Simulation summary

Q: What does r2SCAN give for a Zn atom (bonded to 4 O and 1 H; to 5 O without the defect; 1.75 Å from the defect) at interstitial H (charge -1; as H on metal; nearest metals Zn at 1.6 Å, Zn at 1.8 Å, Ga at 2.6 Å, Zn at 2.7 Å and In at 3.2 Å) in amorphous InGaZnO₄ (a-InGaZnO₄) (remark: such values missed their lab check; a learned potential made the glass; usually not the lowest form at this charge)?
A: The ⁶⁷Zn quadrupole coupling constant (C_Q) is -15.0 MHz and the quadrupole asymmetry parameter η is 0.74.